First-principles data

| formula | symmetry | system | theory | remark | result |
|---|---|---|---|---|---|
| BaCa2LaIr | P4/mmm | - | r²SCAN, for the best-conducting or the mean polarisation | above a zero of ε1 at 0.44 eV that is too damped to count | Epl of the lowest plasmon mode (best-conducting or average polarization) 9.27 eV |
| rhombohedral Eu₂Cu₉In₈ intermetallic | #166 | - | r2SCAN meta-GGA | - | heat of formation -0.18 eV atom⁻¹ |
| monoclinic Hf₂IrAl₃ intermetallic | #11 | (10-1)-oriented surface | r2SCAN meta-GGA | - | workfunction 3.95 eV |
| Ag2HgTiS4 | Pmn21 | - | r²SCAN+rVV10 | - | theoretical Eg 1.20 eV |
| tetragonal copper gold aluminum telluride CuAuAl₂Te₄ | #82 | - | HSE06 hybrid DFT | - | theoretical Eg 1.74 eV |
| CsCl-type LiAg | #221 | - | r2SCAN meta-GGA | - | shear modulus of elasticity 13 GPa; Young's modulus of elasticity 36 GPa |
| monoclinic Cu₂BeSiSe₄ | #7 | - | r2SCAN meta-GGA | - | heat of formation -0.51 eV atom⁻¹ |
| rhombohedral Be₂Ga₃BO₈(11-20) surface | #146 | - | r2SCAN meta-GGA | - | surface formation energy 1.21 J/m2 |